| compound | space group | functional | formation energy per atom [eV/atom] |
|---|---|---|---|
| rhombohedral Ca2Ni6AlSi | No. 148 | r²SCAN | -0.31 |